polar dissociation of an isolated AlH(OSiH3) molecule to AlH⁺ and SiH3O⁻ by electron impact by B2GP-PLYP-D3(BJ)//ωB97X-D3(BJ) (remark: not checked against measurements) → thermochemical threshold energy at 0 K 9.33 eV
gas-phase ion-pair formation e⁻ + MoCp2(NH2)2 → MoCp2(NH2)⁺ + NH2⁻ + e⁻ by B2GP-PLYP-D3(BJ)//ωB97X-D3(BJ) (remark: not checked against measurements) → thermochemical threshold energy at 0 K 6.50 eV
gas-phase dissociative electron attachment e⁻ + MoCpH2 → MoH2⁻ + Cp by PBE0-D3(BJ)//ωB97X-D3(BJ) (remark: not checked against measurements) → thermochemical threshold energy at 0 K 2.37 eV
gas-phase dissociative electron attachment e⁻ + GaMe2(vinyl) → GaMe2⁻ + C2H3 by r²SCAN-D4//ωB97X-D3(BJ) (remark: not checked against measurements) → thermochemical threshold energy at 0 K 2.46 eV
gas-phase electron-impact dissociative ionization TaCl3Br2 + e⁻ → Br⁺ + TaCl3Br + 2e⁻ by ωB97M-V//ωB97X-D3(BJ) (remark: not checked against measurements) → thermochemical threshold energy at 0 K 14.43 eV
gas-phase dissociative ionization e⁻ + Si(allyl)H3 → SiH3⁺ + allyl + 2 e⁻ by CCSD(T)//ωB97X-D3(BJ) (remark: not checked against measurements) → thermochemical threshold energy at 0 K 11.16 eV
gas-phase dissociative electron attachment e⁻ + BCl2(NHtBu) → BCl(NHtBu)⁻ + Cl by ωB97M-V//ωB97X-D3(BJ) (remark: not checked against measurements) → thermochemical threshold energy at 0 K 4.45 eV
the gas-phase dissociative ionization e⁻ + TeCl(OEt) → TeCl + OEt⁺ (rearranged) + 2 e⁻ by ωB97M-V//ωB97X-D3(BJ) (remark: not checked against measurements) → thermochemical threshold energy at 0 K 8.42 eV
the gas-phase dissociative electron attachment e⁻ + GaPhCl2 → GaCl2⁻ + Ph by ωB97M-V//ωB97X-D3(BJ) (remark: not checked against measurements) → thermochemical threshold energy at 0 K 0.56 eV
the gas-phase dissociative electron attachment e⁻ + GeH2Et2 → GeHEt2 + H⁻ by ωB97M-V//ωB97X-D3(BJ) (remark: not checked against measurements) → thermochemical threshold energy at 0 K 2.82 eV
the gas-phase dissociative electron attachment e⁻ + GaMe2(iBu) → GaMe2 + iBu⁻ by PBE0-D3(BJ)//ωB97X-D3(BJ) (remark: not checked against measurements) → thermochemical threshold energy at 0 K 3.04 eV
gas-phase electron-impact dissociative ionization SnH2I + e⁻ → H⁺ + SnHI + 2e⁻ by ωB97M-V//ωB97X-D3(BJ) (remark: not checked against measurements) → thermochemical threshold energy at 0 K 15.09 eV
Sn⁻ production from gas-phase SnBr by electron attachment with Br atom loss by B2GP-PLYP-D3(BJ)//ωB97X-D3(BJ) (remark: not checked against measurements) → thermochemical threshold energy at 0 K 2.26 eV
SH⁻ formation via Sn atom loss upon electron attachment to gas-phase Sn(SH) by ωB97M-V//ωB97X-D3(BJ) (remark: not checked against measurements; an atom's spin-orbit lowering may be too small) → thermochemical threshold energy at 0 K 0.70 eV
PF3⁻ formation via Ag atom loss upon electron attachment to gas-phase Ag(PF3) by B2GP-PLYP-D3(BJ)//ωB97X-D3(BJ) (remark: not checked against measurements) → thermochemical threshold energy at 0 K 0.44 eV
the gas-phase dissociative electron attachment e⁻ + MoCp2Cl2 → MoCp2Cl⁻ + Cl by r²SCAN-D4//ωB97X-D3(BJ) (remark: not checked against measurements) → thermochemical threshold energy at 0 K 1.91 eV